| Formula | Space group | System | Method | Result |
|---|---|---|---|---|
| delafossite CuAlO₂ | R3̄m | - | HISS | computed minimum direct band gap 4.682 eV |
| CaO₃ | Aea2 | +1% biaxial strain parallel to (001) | r²SCAN | computed minimum direct band gap 2.969 eV |
| BiScF₆ | R3̄ | - | DD-r2SCANH+SOC | computed minimum direct band gap 8.363 eV |
| CdHg₃Te₄ | I4̄2m | shear strain of +6.75% between the [001] and [110] directions | HSE06 | computed minimum direct band gap 0.270 eV |
| ZrS2 | R-3m | +3% biaxial strain in the (0001) plane, other dimensions held | GW (G0W0 from r2SCAN) | computed minimum direct band gap 2.572 eV |
| MgAl₂ZrO₆ | P3̄m1 | - | LDA | computed minimum direct band gap 1.776 eV |
| BaMg₂N₂ | P3̄m1 | - | WC | computed minimum direct band gap 1.327 eV |
| InBiCl₆ | P312 | - | HSE06+D3 | computed minimum direct band gap 4.742 eV |
| Ga3P2As | Pmm2 | on the lattice of In3P2As | HSE06 | computed minimum direct band gap 0.345 eV |
| As₄SiS₈ | F4̄3m | - | DD-PBE0 | computed minimum direct band gap 2.193 eV |
| Mg₂Zn₆S₅Se₃ | P3m1 | using the Cd₂Zn₆S₅Se₃ cell parameters | PBEsol | computed minimum direct band gap 1.524 eV |
| MgZn₂S₃ | P3m1 | - | PBEsol | computed minimum direct band gap 2.258 eV |
| Zn₇S₆Se | R3m | - | PBEsol+U | computed minimum direct band gap 1.738 eV |
| Ga₃AlSb₄ | Amm2 | uniaxial strain ∥ [001]: +2.4% | HSEsol | computed minimum direct band gap 0.885 eV; total energy per atom referenced to zero strain 3.424 meV per atom; uniaxial tensile stress (negative in compression) 1.651 GPa |
| KYF₄ | P4/mmm | - | HSE06 | computed minimum direct band gap 9.183 eV |
| AgGaSO₅ | C2/c | - | r2SCAN-L | computed minimum direct band gap 2.285 eV |